Relaxed structures from a DFT study of C on N's site at the threading mixed (a+c) dislocation in AlN (P63mc)

They can include metastable forms and reference structures, such as a clean host or a free molecule. Learned potentials proposed many of the starting structures, and made any amorphous part.

The defect in the dipole's cell (Al336CN335, charge -1), relaxed in r2SCAN:
672
Lattice="18.421 -18.8895 1.8583 18.7425 18.8895 -2.6399 0 0 9.9566" pbc="T T T"
N 16.715 11.739 -1.476
N 22.895 11.656 -1.547
Al 27.492 7.23 -1.399
N 19.834 11.698 -1.429
Al 25.94 9.851 -1.265
N 21.561 14.377 -1.282
N 15.355 14.491 -1.332
Al 13.501 9.952 -1.158
N 18.483 14.422 -1.247
Al 24.436 7.208 -1.077
Al 26.069 4.58 -1.039
Al 15.112 7.209 -1.001
Al 22.875 9.873 -0.999
Al 24.461 12.519 -1.018
N 20.388 17.101 -0.978
N 17.305 17.163 -0.975
Al 18.26 7.217 -0.885
Al 21.367 7.203 -0.91
Al 16.656 9.924 -0.945
Al 19.786 9.898 -0.894
Al 15.146 12.659 -0.934
Al 27.872 2.032 -0.773
Al 16.835 4.518 -0.797
Al 19.958 4.52 -0.768
Al 23.037 4.52 -0.84
Al 18.299 12.605 -0.799
Al 21.404 12.571 -0.824
Al 34.483 1.002 -0.653
Al 31.376 1.306 -0.701
Al 24.84 1.849 -0.673
Al 18.68 1.821 -0.576
Al 21.766 1.819 -0.6
Al 16.963 15.337 -0.603
Al 20.07 15.286 -0.578
Al 29.586 -0.488 -0.55
Al 23.59 -0.88 -0.382
Al 26.666 -0.808 -0.397
N 31.88 4.686 -0.281
Al 18.896 18.011 -0.281
Al 9.439 0.452 -0.072
Al 33.42 3.717 -0.088
N 30.306 -4.348 -0.011
N 7.095 4.411 -0.015
Al 28.625 -3.481 0.101
Al 6.548 0.775 0.053
Al 3.49 0.865 0.06
Al 27.189 -6.251 0.176
Al 13.18 -3.684 0.241
N 28.999 4.626 0.35
N 8.835 7.094 0.302
Al 5.429 3.535 0.387
Al 30.342 -6.155 0.534
N 10.377 4.267 0.482
N 27.447 7.243 0.481
N 10.403 9.905 0.452
N 8.72 -4.672 0.637
Al 8.62 3.433 0.602
N 25.902 9.877 0.62
Al 11.77 -6.377 0.716
Al 7.196 6.205 0.701
N 11.967 7.113 0.653
N 7.174 -7.28 0.795
Al 30.573 3.835 0.757
N 26.056 4.558 0.842
N 24.416 7.21 0.81
N 13.522 9.942 0.761
N 32.643 -1.54 0.909
Al 29.027 6.386 0.902
N 15.127 7.193 0.912
N 22.852 9.888 0.893
N 24.414 12.557 0.869
Al 10.258 -9.026 0.985
Al 10.274 -3.883 1.006
Al 32.242 -3.397 1.002
N 13.679 4.41 0.965
Al 10.365 6.125 1.043
N 18.27 7.21 1.019
N 21.366 7.201 0.986
Al 27.476 8.999 1.048
N 16.666 9.926 0.963
N 19.78 9.906 1.006
N 15.153 12.666 0.975
N 27.919 1.954 1.112
N 16.855 4.496 1.111
N 19.974 4.507 1.133
N 23.045 4.508 1.053
N 18.287 12.623 1.104
N 21.374 12.597 1.072
Al 8.745 -6.421 1.208
N 5.822 -4.579 1.167
N 31.385 1.449 1.199
N 24.861 1.825 1.225
Al 11.939 8.976 1.193
N 29.554 -0.532 1.327
N 34.489 1.054 1.253
N 12.5 1.61 1.331
N 15.605 1.763 1.317
N 18.7 1.802 1.327
N 21.786 1.803 1.3
Al 25.986 6.343 1.316
N 20.021 15.321 1.322
N 16.917 15.367 1.297
Al 27.63 3.745 1.401
Al 13.557 6.261 1.418
Al 24.409 8.983 1.375
Al 13.51 11.789 1.356
N 7.793 -1.973 1.499
N 20.522 -0.907 1.535
N 23.602 -0.899 1.518
N 26.662 -0.836 1.498
Al 12.161 3.44 1.542
Al 22.929 6.306 1.547
Al 15.075 9.029 1.458
Al 22.909 11.652 1.542
N 4.724 -1.838 1.604
N 11.318 -1.334 1.635
N 14.351 -0.996 1.639
N 17.438 -0.918 1.573
Al 34.262 -0.786 1.593
Al 24.617 3.632 1.644
Al 16.714 6.318 1.598
Al 19.839 6.314 1.636
Al 18.219 9.017 1.582
Al 21.331 8.991 1.555
Al 16.687 11.734 1.595
Al 19.824 11.691 1.649
N 18.855 18.054 1.618
N 22.324 -14.389 1.711
N 19.21 -14.335 1.727
Al 7.382 -3.754 1.731
N 22.338 -3.618 1.735
Al 31.316 -0.495 1.726
Al 15.322 3.585 1.719
Al 15.242 14.473 1.662
N 19.242 -3.613 1.759
N 25.462 -3.593 1.792
N 9.412 0.483 1.791
Al 18.451 3.616 1.778
Al 21.55 3.612 1.755
N 33.393 3.797 1.784
Al 18.436 14.399 1.821
Al 21.539 14.357 1.8
Al 18.832 -17.977 1.94
N 16.159 -14.26 1.888
N 20.934 -11.686 1.874
N 24.08 -11.738 1.931
N 22.549 -9.02 1.937
N 20.939 -6.316 1.879
N 24.062 -6.322 1.915
N 16.175 -3.634 1.87
N 6.557 0.814 1.944
Al 23.37 0.917 1.939
Al 26.463 0.992 1.874
Al 29.543 1.35 1.895
N 17.84 -11.64 1.977
N 19.432 -8.99 1.964
N 17.844 -6.307 1.967
Al 4.392 -3.647 1.98
N 28.63 -3.467 1.993
Al 14.127 0.835 2.013
N 3.509 0.895 1.958
Al 17.197 0.899 1.994
Al 20.281 0.907 1.977
Al 33.026 2.018 2.022
N 16.346 -8.977 2.139
N 25.693 -9.032 2.055
N 27.212 -6.267 2.086
N 13.154 -3.76 2.108
Al 17.274 17.124 2.098
Al 20.356 17.073 2.096
Al 20.731 -15.298 2.212
N 14.781 -6.341 2.193
Al 19.019 -1.801 2.213
Al 22.103 -1.8 2.185
Al 25.196 -1.765 2.191
Al 28.289 -1.632 2.183
Al 11.172 0.522 2.179
Al 17.665 -15.254 2.294
N 14.773 -11.603 2.258
Al 15.947 -1.824 2.288
Al 9.483 -1.485 2.334
Al 6.339 -1.021 2.279
Al 3.236 -0.927 2.332
N 5.451 3.569 2.295
Al 22.475 -12.618 2.425
N 30.399 -6.17 2.443
Al 20.814 -4.506 2.38
Al 23.93 -4.497 2.399
Al 12.899 -1.97 2.4
Al 19.376 -12.58 2.453
Al 20.985 -9.902 2.515
N 13.27 -8.973 2.458
Al 19.407 -7.198 2.53
Al 22.508 -7.211 2.496
Al 17.742 -4.505 2.459
Al 27.099 -4.414 2.538
N 8.632 3.433 2.492
N 30.426 3.726 2.531
Al 16.322 -12.532 2.648
Al 17.904 -9.877 2.625
Al 24.106 -9.931 2.556
Al 25.648 -7.196 2.597
N 11.718 -6.346 2.595
Al 8.188 1.592 2.649
N 7.222 6.221 2.61
N 11.729 -11.599 2.681
Al 27.246 -9.949 2.749
Al 16.348 -7.202 2.7
Al 14.721 -4.552 2.66
Al 5.105 1.74 2.654
Al 2.021 1.8 2.656
N 10.148 -3.666 2.777
Al 31.965 4.619 2.83
N 28.962 6.36 2.784
Al 14.844 -9.854 2.889
N 10.208 -8.999 2.866
Al 28.797 -7.126 2.856
N 32.153 -3.434 2.915
N 27.427 8.978 2.933
Al 13.299 -7.211 3.019
Al 30.401 -4.31 3.006
Al 7.097 4.373 3.048
N 10.42 6.123 2.966
Al 13.3 -12.484 3.055
N 8.691 -6.366 3.087
Al 11.707 -4.558 3.11
N 11.974 8.96 3.11
N 25.931 6.313 3.202
Al 11.791 -9.859 3.277
N 27.528 3.676 3.266
N 13.586 6.243 3.329
N 24.372 8.967 3.264
N 13.54 11.801 3.272
N 12.144 3.448 3.435
N 22.889 6.282 3.442
Al 8.806 7.086 3.364
N 15.094 9.024 3.369
N 22.894 11.657 3.432
Al 10.265 -7.253 3.458
N 34.227 -0.758 3.479
N 24.551 3.593 3.536
Al 29.104 4.612 3.473
N 16.711 6.303 3.503
N 19.816 6.296 3.536
N 18.22 9.015 3.485
N 21.314 8.984 3.451
Al 10.376 9.909 3.516
N 19.832 11.7 3.549
N 16.708 11.752 3.501
N 7.285 -3.669 3.597
N 31.293 -0.511 3.594
N 15.301 3.562 3.626
Al 10.423 4.299 3.568
Al 27.492 7.23 3.58
N 15.323 14.532 3.586
N 18.417 3.59 3.682
N 21.502 3.581 3.654
Al 11.95 7.132 3.713
Al 25.94 9.851 3.713
N 18.476 14.425 3.725
N 21.559 14.378 3.695
N 18.848 -17.944 3.842
Al 8.837 -4.63 3.755
N 23.319 0.88 3.84
N 26.413 0.951 3.776
N 29.508 1.308 3.781
Al 13.497 9.96 3.824
Al 7.221 -7.263 3.892
N 4.326 -3.602 3.872
Al 32.62 -1.658 3.934
N 14.101 0.799 3.909
N 17.161 0.865 3.894
N 20.236 0.874 3.878
N 33.017 2.054 3.899
Al 26.07 4.578 3.939
Al 24.436 7.208 3.902
Al 13.656 4.457 4.026
Al 15.111 7.212 3.977
Al 16.652 9.932 4.033
Al 22.874 9.873 3.979
Al 24.461 12.519 3.96
Al 15.136 12.684 4.036
N 20.387 17.102 3.999
N 17.305 17.17 4.005
N 20.748 -15.27 4.115
N 18.975 -1.835 4.112
N 22.06 -1.833 4.086
N 25.155 -1.802 4.094
N 28.242 -1.683 4.079
N 11.154 0.552 4.054
Al 23.037 4.52 4.139
Al 18.258 7.22 4.093
Al 21.367 7.204 4.068
Al 19.785 9.899 4.084
N 17.67 -15.221 4.189
N 15.906 -1.863 4.184
N 9.426 -1.381 4.236
N 6.283 -0.968 4.181
N 3.185 -0.88 4.232
Al 27.88 2.025 4.204
Al 16.834 4.519 4.181
Al 19.958 4.521 4.211
Al 18.298 12.608 4.18
Al 21.404 12.571 4.154
N 19.375 -12.559 4.35
N 22.486 -12.597 4.328
Al 5.832 -4.601 4.265
N 20.779 -4.529 4.28
N 23.902 -4.522 4.305
N 12.879 -2.024 4.279
Al 34.473 0.982 4.319
Al 31.38 1.262 4.274
Al 24.84 1.85 4.305
N 20.978 -9.895 4.415
N 19.38 -7.207 4.426
N 22.494 -7.221 4.4
N 17.697 -4.533 4.352
N 27.065 -4.456 4.446
Al 29.574 -0.504 4.441
Al 12.502 1.677 4.401
Al 15.59 1.795 4.391
Al 18.68 1.821 4.403
Al 21.766 1.82 4.378
Al 16.97 15.345 4.38
Al 20.07 15.287 4.399
N 16.306 -12.506 4.534
N 17.882 -9.869 4.517
N 24.113 -9.929 4.464
N 25.646 -7.215 4.509
N 14.658 -4.587 4.544
N 8.138 1.654 4.54
Al 17.36 -17.033 4.568
N 16.304 -7.214 4.589
Al 7.739 -2.046 4.598
Al 20.504 -0.889 4.613
Al 23.586 -0.88 4.597
Al 26.656 -0.806 4.585
N 1.98 1.843 4.555
N 5.066 1.786 4.554
N 27.268 -9.966 4.665
Al 4.691 -1.87 4.681
Al 11.288 -1.214 4.73
Al 14.338 -0.953 4.715
Al 17.423 -0.893 4.65
N 31.877 4.675 4.695
Al 18.899 18.014 4.7
Al 19.245 -14.372 4.809
Al 22.343 -14.419 4.785
N 14.806 -9.857 4.775
N 28.811 -7.161 4.77
N 30.252 -4.349 4.849
Al 19.231 -3.596 4.838
Al 22.32 -3.6 4.81
N 13.258 -12.49 4.932
N 13.242 -7.237 4.903
Al 25.438 -3.568 4.866
Al 9.438 0.452 4.907
Al 33.418 3.704 4.886
Al 16.215 -14.306 4.981
Al 20.948 -11.699 4.953
Al 24.075 -11.75 5
Al 19.444 -8.988 5.045
Al 22.545 -9.017 5.011
Al 20.933 -6.304 4.957
Al 24.046 -6.307 4.987
N 11.623 -4.637 4.979
Al 16.174 -3.607 4.955
Al 6.547 0.775 5.032
Al 3.488 0.865 5.037
N 7.095 4.411 4.963
Al 17.874 -11.657 5.064
Al 25.675 -9.029 5.122
Al 17.851 -6.294 5.051
Al 28.612 -3.487 5.06
N 11.744 -9.878 5.158
Al 16.374 -8.976 5.228
Al 27.183 -6.248 5.154
Al 13.18 -3.684 5.219
N 10.207 -7.282 5.338
Al 14.802 -6.322 5.287
N 29.01 4.615 5.333
N 8.836 7.094 5.281
Al 14.829 -11.626 5.352
Al 5.428 3.535 5.366
N 10.404 9.907 5.431
Al 30.334 -6.111 5.502
N 10.377 4.267 5.461
N 27.45 7.238 5.459
Al 13.314 -8.988 5.553
N 8.719 -4.672 5.616
Al 8.62 3.433 5.58
N 11.967 7.115 5.631
N 25.903 9.875 5.598
Al 11.77 -6.378 5.695
Al 30.581 3.804 5.74
Al 7.196 6.206 5.679
N 13.524 9.948 5.74
Al 11.79 -11.628 5.781
N 7.173 -7.28 5.774
N 32.662 -1.511 5.835
N 26.058 4.556 5.82
N 24.418 7.208 5.789
N 24.416 12.556 5.847
N 13.679 4.411 5.944
Al 29.031 6.378 5.88
N 15.128 7.194 5.89
N 16.67 9.922 5.94
N 22.854 9.886 5.871
N 15.179 12.669 5.942
Al 10.258 -9.026 5.963
Al 10.274 -3.883 5.985
N 23.045 4.507 6.031
Al 10.365 6.126 6.021
N 18.271 7.208 5.996
N 21.367 7.2 5.964
Al 27.477 8.996 6.026
N 19.783 9.904 5.984
N 5.822 -4.579 6.146
N 27.923 1.948 6.089
N 16.855 4.496 6.089
N 19.974 4.506 6.111
N 18.297 12.622 6.083
N 21.379 12.596 6.05
Al 8.745 -6.421 6.186
Al 32.384 -3.314 6.21
N 34.488 1.063 6.227
N 31.379 1.458 6.167
N 24.863 1.824 6.204
Al 11.941 8.98 6.17
N 29.562 -0.541 6.317
N 12.5 1.61 6.309
N 15.605 1.763 6.295
N 18.7 1.802 6.305
N 21.787 1.803 6.279
Al 25.988 6.342 6.294
Al 13.525 11.805 6.324
N 20.036 15.322 6.299
N 16.959 15.368 6.282
Al 27.632 3.739 6.376
Al 13.557 6.262 6.396
Al 15.076 9.031 6.435
Al 24.411 8.982 6.353
N 17.321 -16.993 6.465
N 7.793 -1.973 6.478
N 20.522 -0.907 6.514
N 23.602 -0.9 6.496
N 26.663 -0.837 6.479
Al 12.161 3.441 6.52
Al 22.93 6.305 6.525
Al 21.333 8.99 6.533
Al 22.911 11.65 6.52
N 4.724 -1.838 6.581
N 11.318 -1.334 6.614
N 14.351 -0.996 6.618
N 17.438 -0.918 6.551
Al 34.271 -0.771 6.582
Al 24.618 3.632 6.622
Al 16.714 6.319 6.576
Al 19.839 6.313 6.614
Al 18.222 9.015 6.56
Al 16.696 11.73 6.569
Al 19.83 11.688 6.628
N 18.865 18.058 6.597
N 22.322 -14.39 6.689
N 19.208 -14.338 6.705
Al 7.382 -3.754 6.709
N 19.241 -3.613 6.737
N 22.336 -3.618 6.714
Al 31.323 -0.515 6.725
Al 15.322 3.585 6.698
Al 21.55 3.612 6.733
Al 15.293 14.474 6.701
N 16.174 -3.634 6.848
N 25.455 -3.594 6.773
N 9.412 0.483 6.77
Al 18.451 3.616 6.756
N 33.392 3.799 6.758
Al 18.46 14.397 6.805
Al 21.548 14.355 6.779
Al 18.828 -17.98 6.918
N 16.157 -14.266 6.865
N 20.933 -11.687 6.853
N 24.079 -11.739 6.91
N 19.432 -8.991 6.942
N 22.549 -9.021 6.915
N 17.844 -6.307 6.946
N 20.938 -6.317 6.858
N 24.06 -6.323 6.893
N 6.557 0.814 6.922
N 3.508 0.896 6.936
Al 23.371 0.917 6.917
Al 26.465 0.99 6.854
Al 29.543 1.339 6.876
N 17.838 -11.642 6.956
N 25.692 -9.032 7.034
Al 4.391 -3.647 6.958
N 28.612 -3.475 6.952
Al 14.127 0.835 6.991
Al 17.197 0.899 6.973
Al 20.282 0.907 6.956
Al 33.023 2.021 7.004
N 16.345 -8.978 7.117
N 27.208 -6.268 7.065
N 13.154 -3.76 7.086
Al 17.284 17.129 7.077
Al 20.362 17.073 7.075
Al 20.729 -15.299 7.19
N 14.772 -11.607 7.236
N 14.78 -6.342 7.171
Al 19.018 -1.802 7.191
Al 22.103 -1.8 7.164
Al 25.196 -1.766 7.17
Al 28.291 -1.649 7.159
Al 11.172 0.522 7.157
Al 17.662 -15.26 7.271
Al 15.947 -1.824 7.266
Al 9.483 -1.485 7.312
Al 6.339 -1.021 7.257
Al 3.237 -0.926 7.31
N 5.451 3.569 7.273
Al 19.375 -12.582 7.432
Al 22.474 -12.619 7.403
N 13.27 -8.975 7.437
N 30.395 -6.148 7.429
Al 17.741 -4.505 7.437
Al 20.813 -4.506 7.359
Al 23.928 -4.499 7.378
Al 12.898 -1.97 7.378
Al 20.985 -9.903 7.493
Al 24.106 -9.931 7.534
Al 19.407 -7.199 7.508
Al 22.507 -7.212 7.475
Al 27.101 -4.415 7.512
N 8.632 3.434 7.47
N 30.432 3.727 7.519
Al 16.321 -12.536 7.626
Al 17.903 -9.879 7.603
Al 25.647 -7.197 7.575
N 11.719 -6.346 7.573
Al 14.72 -4.552 7.638
Al 8.188 1.592 7.627
Al 5.105 1.74 7.633
Al 2.021 1.801 7.634
N 7.222 6.221 7.588
N 11.731 -11.603 7.659
Al 27.247 -9.948 7.726
Al 16.347 -7.203 7.678
N 10.209 -9.001 7.844
Al 28.8 -7.121 7.827
N 10.149 -3.666 7.755
Al 31.968 4.623 7.809
N 28.962 6.361 7.761
Al 14.843 -9.857 7.867
N 10.419 6.122 7.944
N 27.427 8.978 7.91
Al 13.299 -12.494 8.031
Al 13.299 -7.212 7.997
Al 30.452 -4.303 8.049
Al 7.097 4.373 8.026
N 8.692 -6.367 8.065
Al 11.707 -4.559 8.088
C 32.18 -3.354 8.083
N 11.974 8.958 8.088
N 27.525 3.678 8.241
N 25.93 6.314 8.18
N 24.373 8.967 8.242
N 13.552 11.789 8.244
Al 11.792 -9.862 8.255
N 13.586 6.242 8.307
Al 8.806 7.086 8.341
N 15.098 9.019 8.346
Al 10.266 -7.255 8.436
N 12.144 3.448 8.413
Al 29.101 4.614 8.446
N 22.89 6.282 8.42
N 21.315 8.983 8.429
N 34.252 -0.721 8.471
N 24.551 3.593 8.515
Al 10.423 4.299 8.546
N 16.712 6.301 8.482
N 19.817 6.295 8.514
N 18.223 9.011 8.463
Al 10.376 9.905 8.493
N 7.287 -3.67 8.575
N 31.321 -0.44 8.586
N 15.301 3.562 8.604
N 21.502 3.581 8.632
Al 8.838 -4.631 8.733
N 18.417 3.589 8.66
Al 11.95 7.13 8.691
N 18.847 -17.942 8.82
N 4.332 -3.602 8.849
N 23.319 0.879 8.818
N 26.413 0.95 8.756
N 29.499 1.325 8.76
Al 7.222 -7.265 8.87
N 14.101 0.799 8.887
N 17.161 0.865 8.872
N 20.237 0.873 8.857
N 33.025 2.079 8.885
Al 32.64 -1.602 8.957
N 11.154 0.551 9.032
Al 13.656 4.456 9.005
N 20.748 -15.269 9.093
N 18.976 -1.835 9.09
N 22.063 -1.833 9.065
N 25.161 -1.802 9.073
N 28.26 -1.688 9.058
N 17.671 -15.218 9.166
Al 5.836 -4.602 9.243
N 15.906 -1.863 9.162
N 9.427 -1.382 9.214
N 6.286 -0.968 9.159
N 3.19 -0.88 9.211
N 19.375 -12.559 9.328
N 22.486 -12.596 9.306
N 17.698 -4.533 9.331
N 20.782 -4.529 9.259
N 23.908 -4.522 9.284
N 12.88 -2.024 9.257
N 20.978 -9.895 9.393
N 24.113 -9.928 9.442
N 19.381 -7.207 9.404
N 22.495 -7.22 9.378
N 27.087 -4.455 9.43
Al 12.502 1.677 9.379
Al 15.59 1.794 9.37
Al 17.361 -17.029 9.547
N 16.307 -12.506 9.512
N 17.882 -9.868 9.495
N 25.649 -7.214 9.488
N 14.659 -4.587 9.522
N 8.139 1.654 9.518
N 1.983 1.845 9.534
N 5.068 1.787 9.532
N 27.269 -9.966 9.643
N 16.304 -7.213 9.567
Al 7.74 -2.047 9.576
Al 17.424 -0.894 9.629
Al 20.506 -0.889 9.591
N 28.816 -7.163 9.745
Al 4.694 -1.871 9.659
Al 11.288 -1.214 9.708
Al 14.339 -0.953 9.693
Al 19.245 -14.371 9.787
Al 22.343 -14.419 9.763
N 14.806 -9.856 9.753
Al 19.232 -3.596 9.816
Al 22.323 -3.6 9.788
Al 25.447 -3.568 9.842
N 13.259 -12.488 9.909
Al 20.949 -11.699 9.931
N 13.243 -7.237 9.881
Al 20.934 -6.304 9.936
Al 16.175 -3.607 9.933
Al 16.215 -14.305 9.959
Al 17.874 -11.657 10.042
Al 24.075 -11.749 9.978
Al 19.444 -8.988 10.023
Al 22.546 -9.017 9.989
Al 17.851 -6.294 10.029
Al 24.048 -6.307 9.966
N 11.623 -4.637 9.957
N 11.744 -9.878 10.136
Al 25.675 -9.028 10.101
Al 16.374 -8.976 10.206
Al 14.83 -11.625 10.329
N 10.207 -7.282 10.316
Al 14.802 -6.322 10.265
Al 13.314 -8.987 10.531
Al 11.79 -11.628 10.758
N 17.329 -16.982 11.444
